Simulation summary

r2SCAN run on amorphous InGaZnO4, Zn atom (bonded to 4 O; 3.18 Å from the defect) at an O vacancy holding two H (charge 0; as two H on metals; the missing O was bonded to 3 In and 1 Ga; nearest metals Ga at 1.7 Å, In at 2.1 Å, In at 2.3 Å, In at 2.6 Å and Zn at 3.4 Å) (remark: such values missed their lab check; a learned potential made the glass) finished: ⁶⁷Zn C_Q = -15.6 MHz, quadrupole asymmetry parameter η = 0.79
RPBE ΔSCF on r2SCAN+rVV10 geometries run on bare Ru(0001), C atom (bonded to F and 2 C, and to Ru of the surface; C-F 1.38 Å, C-C 1.47 to 1.50 Å, C-surface Ru 2.15 Å) of intact adsorbed hexafluorobutadiene, coverage 0.99 per nm² (remark: its lab check passed, but had no case like this) finished: C 1s core-level binding energy relative to EF (calibrated against one experimental peak) = 285.51 eV
r2SCAN with HSE06 band edges run on indium nitride (InN), Cr_In (remark: an unsure finite-size correction; less sure for a partly filled d or f shell; a charge may not be stable; this method missed its lab check) finished: (3+/2+) thermodynamic transition level above the valence band edge = 0.43 eV, (3+/2+) thermodynamic transition level below the conduction band edge = 0.25 eV, (2+/+) thermodynamic transition level above the valence band edge = 0.49 eV, (2+/+) thermodynamic transition level below the conduction band edge = 0.19 eV
HISS run on N on O's site in amorphous In-Ga-Zn oxide (In:Ga:Zn = 1:3:2), at an O site originally bonded to Ga at 1.82 Å, Zn at 1.99 Å, Zn at 2.00 Å, Zn at 2.02 Å, Fermi level at the conduction band minimum, against ½N2 and ½O2 (remark: a learned potential made the glass; not checked against measurements, and a related check on crystals missed; a single hole may be bound too weakly; one site in one model) finished: defect formation energy E^f[X^q] for q = 0 = 5.42 eV
PBEsol ΔSCF on r2SCAN+rVV10 geometries run on α-cristobalite SiO2(101) with 4.9 single silanols per nm², C atom (in C12H29HfO4; bonded to H, O and 2 C; C-O 1.43 Å, C-C 1.52 Å; one of 3 alike) of reacted Hf(OiPr)4 (turned into C12H29HfO4 (with H from the slab, on O)), coverage 0.61 per nm² (remark: its lab check passed, but had no case like this; other products may be lower) finished: C 1s core-electron binding energy (CEBE) from the adsorbate-free substrate's vacuum level on a scale anchored to one measured line = 291.41 eV
r2SCAN+rVV10 run on O-doped wurtzite Al0.75Sc0.25N with O on 6.25% of anion sites and charge-compensating vacancies on 2.08% of cation sites, (0001) growth plane, +3% biaxial strain, disorder represented by a single quasi-random Al35Sc12N45O3 supercell finished: mean basal-plane Born effective charge of O (⊥ c) = -2.07 e, mean c-axis Born effective charge of O = -2.91 e
B2GP-PLYP-D3(BJ)//ωB97X-D3(BJ) run on gas-phase dissociative ionization e⁻ + Ru(C4H6)(CO) → Ru(CO)⁺ + 1,3-C4H6 + 2 e⁻, ligand: butadiene (remark: not checked against measurements) finished: thermodynamic energy threshold E_thr at 0 K = 10.52 eV
r2SCAN molecular dynamics run on monoclinic-phase HfO2(-111) without adsorbates, one impact of a neutral 5 eV F atom, projectile launched perpendicular to the surface, aimed to miss oxygen 1.2 Å deep by 0.80 Å and hafnium 1.2 Å deep by 1.59 Å, 0 K substrate, depths taken from the highest host atom, negative above it (remark: one trajectory, not a mean) finished: depth of the projectile at t = 1.2 fs = -2.46 Å, depth of the projectile at t = 9.8 fs = -1.83 Å, depth of the projectile at t = 18.2 fs = -1.20 Å, depth of the projectile at t = 26.6 fs = -0.57 Å, depth of the projectile at t = 35.6 fs = 0.05 Å, depth of the projectile at t = 41.1 fs = 0.27 Å